formula, method, remark, next-level splitting [meV]
GaP with 5×10¹⁶ cm⁻³ Mg at +0.52% strain, VASP (r2SCAN), the next with an even envelope, 30.0
+0.6% strained SiC with P doping of 1 × 10¹⁶ cm⁻³, VASP (PBEsol), the next with an even envelope, 32.2
"GaAs:Ge ([Ge] = 9×10¹⁴ cm⁻³, ε = +0.36%)", VASP (r2SCAN), the next with an even envelope, 14.8
Si with 1×10¹³ cm⁻³ B at +0.3% strain, VASP (r2SCAN), the next with an even envelope, 22.2